Simulation summary

[r²SCAN] low-density a-InGaZnO₄ model with ρ = 5.53 g·cm⁻³, In atom (neighbours O at 2.04, 2.15, 2.17, 2.21 and 2.26 Å; nearest metal In at 3.07 Å; 4.82 Å from the defect) at an O vacancy (charge +1; the missing O was bonded to 1 In and 2 Ga; nearest metals Ga at 1.7 Å, In at 1.8 Å, Ga at 2.5 Å, Zn at 3.4 Å and In at 3.4 Å) (remark: a learned potential made the glass; this form is never the stable one in HSE06): net s spin on the atom (in its PAW sphere) = 0.005 electrons, net p spin on the atom (in its PAW sphere) = 0.003 electrons, net d spin on the atom (in its PAW sphere) = 0.001 electrons